Calculated properties

We ran r²SCAN on Sn on the Hg site (10-fold site) in Ba₃Hg₁₀In (space group C2/m) (sublattice concentration 1/20) and found that its unit-cell parameter a is 16.09 angstrom, its unit-cell parameter b is 10.11 angstrom, its c-axis lattice parameter is 5.244 angstrom, its ⟨d⟩ from the doped site to its 10 NNs is 3.358 angstrom and its volumetric strain based on volume per atom is 0.161 %. We ran r²SCAN on the (001) facet of FeRhS₄ (space group P2₁/c) (thickness t = 11.0 Å) and found that its mean distance to the closest neighbouring atom is 2.199 angstrom, its vertical distance between the film's topmost and bottommost nuclei is 9.672 angstrom and its minimum interatomic distance is 2.151 angstrom. We ran HSE on a neutral vacancy on the O sublattice (site 4 of 4) in Ba₃Fe₂SnO₉ (space group P4/mmm) (supercell size: 30 atoms, reference: pure elements) (remark: doubtful: it includes the strain energy of another functional's geometry) and found that its E_form is -1.00 eV. When the (110) facet of MnCo₅Ga₄ (space group P4/mmm) (thickness t = 8.0 Å) is calculated with MACE-MPA-0 (machine-learned potential), the surface energy is 1.63 J m⁻².